First-principles data

a-InGaZnO4 obtained at a quenching rate of 3 K ps⁻¹, In atom (bonded to 5 O; 3.74 Å from the defect) at an O vacancy holding one H (charge -1; as H on metal; the missing O was bonded to 2 In and 1 Zn; nearest metals In at 1.8 Å, In at 1.8 Å, Zn at 2.0 Å, Ga at 3.0 Å and Ga at 3.4 Å) by r²SCAN (remark: not checked against measurements; a learned potential made the glass; metals trap two of the electrons, and in HSE06 such forms are almost never as stable as charge +1; without the cell's charged background, about 0.2 eV higher per unit of positive charge; with the core hole its sign may differ) => initial-state In 1s core-level binding energy shift relative to the In average in the defect-free film -0.29 eV, In 1s binding energy shift without final-state effects, relative to the same atom in the absence of the defect -0.09 eV